| crystal | space group | functional | remark | result |
|---|---|---|---|---|
| cubic Bi2Ca6NS | Fm-3m, cubic | r²SCAN+rVV10 | - | nearest-neighbour Ca–N distance 2.38 Å; nearest-neighbour Ca–S distance 2.70 Å; nearest-neighbour Ca–Bi distance 3.59 Å |
| monoclinic C24H28EuLiN8S4 | C2, monoclinic | r²SCAN+rVV10 | - | magnetic moment 0.09 μ_B/atom |
| cubic CeLiNi4 | F-43m, cubic | r²SCAN | - | intensity reflection coefficient at 450 nm 52 %; intensity reflection coefficient at 550 nm 57 %; intensity reflection coefficient at 633 nm 62 %; intensity reflection coefficient at 650 nm 62 % |
| orthorhombic La2MgZn2 | Cmmm, orthorhombic | r²SCAN | - | Bader partial charge averaged over La sites 1.04 e; Bader partial charge averaged over Mg sites 0.02 e; Bader partial charge averaged over Zn sites -1.05 e |
| hexagonal Ru3W | P63/mmc, hexagonal | r²SCAN | - | K0 335 GPa |
| orthorhombic Ir3LaSi2 | Imma, orthorhombic | r²SCAN | - | number of electrons in occupied 5d states per La atom 2.2; centre of gravity of the occupied La 5d states with respect to the Fermi energy -3.23 eV; number of electrons in occupied 4f states per La atom 0.2; centre of gravity of the occupied La 4f states with respect to the Fermi energy -2.34 eV; number of electrons in occupied 5d states per Ir atom 8.1; centre of gravity of the occupied Ir 5d states with respect to the Fermi energy -3.31 eV |
| monoclinic AgF5Pd2 | C2/m, monoclinic | r²SCAN | elastically unstable | stiffness matrix element C11 51.2 GPa; stiffness matrix element C12 29.5 GPa; stiffness matrix element C13 49.7 GPa; stiffness matrix element C22 92.4 GPa; stiffness matrix element C23 38.9 GPa; stiffness matrix element C33 78.8 GPa |
| C8H8BrNO2 | P21 | HSE | - | calculated lowest direct bandgap 3.57 eV; calculated band gap including spin-orbit coupling 3.35 eV |
| orthorhombic Ga4Ir3Ru | Pmmm, orthorhombic | r²SCAN | - | ε2 at 0.5 eV excluding the intraband (Drude) term 20; ε2 at 0.75 eV excluding the intraband (Drude) term 16; ε2 at 1 eV excluding the intraband (Drude) term 13; ε2 at 1.25 eV excluding the intraband (Drude) term 13; ε2 at 1.5 eV excluding the intraband (Drude) term 16; ε2 at 2 eV excluding the intraband (Drude) term 15 |
| NiRh2Ir2 | Immm | r²SCAN | - | Ni local moment 0.30 μ_B; Ir local moment 0.07 μ_B |
| rhombohedral Ca3S4Sb2Te2 | R-3m, rhombohedral | r²SCAN+rVV10 shifted to the HSE06 gap | - | index of refraction at 589 nm for light polarized perpendicular to the c-axis 4.22; refractive index at 589 nm for light polarized along c 3.55 |
| monoclinic S7Sc2Y3 | Cm, monoclinic | r²SCAN | - | ε2 at 3 eV excluding the intraband (Drude) term 0.72; ε2 at 5 eV excluding the intraband (Drude) term 7.3 |
| Sr3Ti2O5F4 | I4/mmm | r²SCAN | - | number of electrons in occupied 3d states per Ti atom 2.0; VBM-referenced center of mass of the occupied Ti 3d partial DOS -3.82 eV; number of electrons in occupied 2p states per O atom 5.0; VBM-referenced center of mass of the occupied O 2p partial DOS -2.57 eV; number of electrons in occupied 2p states per F atom 5.7; VBM-referenced center of mass of the occupied F 2p partial DOS -3.81 eV |
| triclinic Li2O4Os | P-1, triclinic | r²SCAN | - | ΔE_hull 8 meV/atom; cohesion energy 4.86 eV per atom; mass per unit volume 6.08 g/cm³; formation energy E_f calculated with spin–orbit coupling (SOC) -1.632 eV per atom |
| GdMgAu | P-62m | r²SCAN | - | average Bader volume per Gd atom 20.0 Å^3; average Bader volume per Mg atom 8.0 Å^3; average Bader volume per Au atom 41.2 Å^3 |
| tetragonal AlCu2InS4 | I-4, tetragonal | r²SCAN with spin–orbit coupling | - | depth of the split-off band below the valence-band maximum 0.058 eV; spin-orbit-induced spin splitting in the valence band 0.00 meV; k-linear spin-splitting coefficient of the valence band 0.07 eV Å; SOC-induced conduction-band spin splitting 0.00 meV |
| Sr2MgNpS5 | Cmc21 | HSE | - | calculated bandgap 2.51 eV |
| SrCuSbTe3 | P21/m | r²SCAN+rVV10 | - | pressure coefficient of the band gap dE_g/dP 64.6 meV/GPa; calculated bandgap volume deformation potential αV -2.44 eV; calculated logarithmic volume derivative of the minimum direct bandgap -2.67 eV; incompressibility K 37.8 GPa |
| tetragonal CoNi2Pt9 | P4/mmm, tetragonal | r²SCAN | - | N(EF) 1.21 per eV per atom |
| monoclinic Br8IrKTl2 | P2/m, monoclinic | r²SCAN+rVV10 | - | principal EFG component Vzz at the K site 1.30 ×10²¹ V/m²; asymmetry parameter η of the K EFG tensor 0.55; modulus of the potassium nuclear quadrupole coupling e²Qq/h 1.89 MHz; highest zero-field quadrupole resonance frequency of the K nuclei 0.993 MHz; principal EFG component Vzz at the Tl site 7.04 ×10²¹ V/m²; asymmetry parameter η of the Tl EFG tensor 0.76 |
| Sr2AuSb | Fm-3m | r²SCAN+rVV10 | - | nearest-neighbour Sr–Au distance 3.39 Å; nearest-neighbour Sr–Sb distance 3.39 Å |
| triclinic C14H16CoN6O4S2 | P-1, triclinic | r²SCAN+rVV10 | - | principal EFG component Vzz at the Co site -12.4 ×10²¹ V/m²; asymmetry parameter η of the Co EFG tensor 0.79; modulus of the cobalt nuclear quadrupole coupling e²Qq/h 126 MHz; highest zero-field quadrupole resonance frequency of the Co nuclei 25.2 MHz; principal EFG component Vzz at the S site 21.7 ×10²¹ V/m²; asymmetry parameter η of the S EFG tensor 0.10 |
| tetragonal Pt12Sn3Ti | P4/mmm, tetragonal | r²SCAN | - | G 71.1 GPa; Young modulus 193 GPa; Poisson's ratio σ 0.36; mass per unit volume 17.8 g/cm³; incompressibility K 228 GPa; elastic anisotropy (universal index) 0.24 |
| tetragonal Bi2Y | I4/mcm, tetragonal | r²SCAN+rVV10 | - | dNN(Bi–Bi) 3.14 Å; nearest-neighbour Y–Bi distance 3.26 Å |